Calculated properties

Compound & Space group & System & Method & Remark & ΔE_f [eV] \\
\hline
Si₆GeSn₅ & Cm & neutral Ge antisite on the Sn site (site 3 of 5), 36 atoms per supercell, pure elements as reference & MACE-MPA-0 (machine-learned potential) & - & -0.08 \\
SrSc2TiO6 & Pmn21 & neutral O vacancy (site 1 of 4), 40-atom cell, from the pure elements & SevenNet-l3i5 (machine-learned potential) & - & 5.12 \\
W2TiMoS8 & P3m1 & neutral W-on-Ti antisite, 48-atom cell, from the pure elements & HSE06+D3(BJ) & doubtful: it includes the strain energy of another functional's geometry & 2.15 \\
MgZn7SeTe7 & Cm & neutral Te vacancy (site 7 of 7), 32-atom cell, from the pure elements & r2SCAN meta-GGA & - & 3.39 \\
Sc₆Ge₂PTe₃ & C2/m & neutral Te vacancy (site 1 of 2), 36 atoms per supercell, pure elements as reference & r2SCAN meta-GGA & - & 3.79 \\
MoPd2Ge3 & Pmc21 & neutral Mo-on-Pd antisite (5-fold site), 24-atom cell, from the pure elements & MS0 & doubtful: it includes the strain energy of another functional's geometry & 2.40 \\
PdNi₇ & Fm3̄m & neutral Ni vacancy (next to 12 Ni), in the nickel-rich limit, using a cell of 32 atoms & r2SCAN meta-GGA & - & 1.65 \\
Zn₃Al₂Sn₃N₈ & Pm & neutral Zn self-interstitial, 32 atoms per supercell, pure elements as reference & r2SCAN meta-GGA & - & 0.86 \\